DFT results

According to HSE06, Rh<sub>5</sub>RuAl<sub>6</sub> [Cmmm] has an average DOS within approximately ±0.4 eV of the Fermi level of 0.110 states/eV per atom.
At the r2SCAN+rVV10 level, Cd2ZnC10N4O8H14Cl4 [P-1] shows a volume per atom of 11.8 Å³ per atom.
At the G0W0+BSE level, C<sub>20</sub>H<sub>14</sub>N<sub>4</sub> [P-1] shows a lowest direct exciton binding energy of 0.863 eV, an energy of the first bright exciton of 3.127 eV and a BSE refractive index at 589 nm of 1.910.
At the PBEsol level, CsBe<sub>2</sub>I<sub>5</sub> [C2] shows a volume per atom of 36.6 Å³ per atom.
According to Stillinger-Weber (force field), CdHg<sub>3</sub>STe<sub>3</sub> [Amm2] has a Voigt–Reuss–Hill shear modulus of 17.73 GPa, a Young's modulus (Voigt–Reuss–Hill average) of 47.22 GPa, a Poisson's ratio (Hill) of 0.331, an isotropic aggregate V<sub>P</sub> of 3.066 km s⁻¹, an isotropic aggregate V<sub>S</sub> of 1.540 km s⁻¹ and a θ<sub>D</sub> from elastic constants of 163.1 K.
According to PBEsol, CrTlF<sub>6</sub> [R-3] has a total magnetic moment per atom of 0.12 Bohr magnetons per atom.
According to rev-vdW-DF2, MoReS<sub>4</sub> [P-6m2] has a R(589 nm) of 37.22 %, a refractive index at 589 nm of 3.957, an optical constant k at λ = 589 nm of 0.799, a refractive index at 193 nm of 1.632 and an optical constant k at λ = 193 nm of 2.330.
At the SevenNet-l3i5 (machine-learned potential) level, Ba2BiBr [R-3m] shows a Voigt–Reuss–Hill shear modulus of 7.40 GPa, a Young's modulus (Voigt–Reuss–Hill average) of 19.72 GPa, a c<sub>11</sub> of 37.51 GPa, a c<sub>12</sub> of 16.05 GPa, a c<sub>13</sub> of 16.95 GPa and a c<sub>33</sub> of 17.99 GPa.